Simulation summary

compound	symmetry	theory	remark	energy of formation [eV/atom]	lab value
VTaC2	P-6	MACE-MPA-0 (machine-learned potential)	-	-0.08	-
TiMoTe4	Pmn21	r2SCAN+rVV10	doubtful: it includes the strain energy of another functional's geometry	-0.43	-
NaLaRu2O6	No. 225	GGA-PBEsol	doubtful: it includes the strain energy of another functional's geometry	-1.68	-
Ta5WN6	No. 25	PET-OMAD-S (machine-learned potential)	-	-1.20	-
BiScO3	No. 161	GGA-PBEsol	-	-2.46	-
GdAsP2	C2/m	PBE+U	-	-0.60	-
HfGeO4	No. 47	MACE-MPA-0 (machine-learned potential)	-	-2.65	-
wurtzite MgO	No. 186	r²SCAN	doubtful: it includes the strain energy of another functional's geometry	-2.92	MgO (Fm-3m): formation enthalpy = -601.6 kJ/mol